CaW2O6 (P1) by r2SCAN+U → modulus of elasticity in shear 86.8 GPa, modulus of elasticity 221 GPa, Poisson's ratio (μ) 0.27, ρ 7.36 g cm⁻³, bulk modulus (K) 163 GPa, universal anisotropic index 0.97